Simulation summary

PBEsol run on Au4Sn2Bi3 in C2/m, (010) surface, 6.3 Å film finished: work function = 4.3 eV
TASK run on WReSe2S2, sheet finished: work function = 4.1 eV
mBEEF run on monoclinic B3V (001) surface in C2/m, t_film = 5.5 Å finished: work function = 4.5 eV
rVV10 run on orthorhombic ScTe3 in Cmcm, nanosheet, 2 ML finished: work function = 4.8 eV